When Ga3GeNb2 (No. 12) is calculated with r2SCAN, the E_f is -0.3 eV/atom. When Pt5SbTi (No. 123) is calculated with r2SCAN, the imaginary part of the interband dielectric function at 0.5 eV is 27, the imaginary part of the interband dielectric function at 0.75 eV is 31, the imaginary part of the interband dielectric function at 1 eV is 27, the imaginary part of the interband dielectric function at 1.25 eV is 42, the imaginary part of the interband dielectric function at 1.5 eV is 49 and the imaginary part of the interband dielectric function at 2 eV is 43.